Calculated properties

r²SCAN predicts that the (001) facet of lanthanum copper oxide (La₂CuO₄) (Cmce) (terminated by a half-occupied layer of O over O) has an outer atoms move out from slab middle (O) of -0.29 Å.

r²SCAN predicts that the (100) facet of ytterbium chromium carbide (Yb₂Cr₂C₃) (C2/m) (terminated by a half-occupied layer of C over Yb) has an outer atoms move out from slab middle (C) of -0.20 Å.